Hf4NiPt (I422) | r2SCAN meta-GGA | unscreened free-carrier plasma energy ħω_p: 2.21 eV | smallest principal value of unscreened ħω_p: 1.91 eV | lowest plasmon frequency: 16.11 eV | plasmonic quality factor −ε_1/ε_2 at 633 nm: 0.28 | percentage of solar radiation absorbed by an opaque slab: 36 % | visible transmittance T_vis at a film thickness of 10 nm: 23 %
tetragonal TiNi₂Pt₉ intermetallic (P4/mmm) | r2SCAN + SOC | magneto-crystalline anisotropy energy density K_MCA: 0.87 MJ/m³ | magneto-crystalline anisotropy energy E_MCA: 0.47 meV per magnetic atom
Hf3Au4 (I4/mmm) | r2SCAN meta-GGA | small-sphere absorption in water over the 400–700 nm range: 11 μm²/μm³ | small-sphere absorption in water over the 700–1350 nm range: 5.2 μm²/μm³
monoclinic Cs₂RaI₄ (cesium radium iodide) (C2/m) | r2SCAN+rVV10 | average Cs Bader charge: 0.82 e | average Ra Bader charge: 1.53 e | average I Bader charge: -0.80 e
monoclinic LaSe₂F (C2/m) | r2SCAN meta-GGA | hole effective mass along the b axis: 0.42 m_e | hole effective mass m_h* at 13° from the (001) normal: 0.69 m_e | effective mass of holes at 13° to the a-axis: 5.7 m_e
tetragonal Ca₄Au₃Sb (calcium gold antimonide) (I4/mmm) | r2SCAN meta-GGA | E_form: -0.90 eV per atom
rhombohedral CsRb₂Ag₃Sb₂ (cesium rubidium silver antimonide) (R3̄m) | HSE06 hybrid DFT | theoretical energy band gap: 1.67 eV
tetragonal ZrCoRhSi₂ (zirconium cobalt rhodium silicide) (I4̄m2) | r2SCAN meta-GGA | electron occupation of the 4d subshell per zirconium atom: 3.1 | band center ε_4d − E_F of occupied Zr states: -2.65 eV | electron occupation of the 3d subshell per cobalt atom: 8.0 | band center ε_3d − E_F of occupied Co states: -2.04 eV | electron occupation of the 4d subshell per rhodium atom: 8.4 | band center ε_4d − E_F of occupied Rh states: -3.79 eV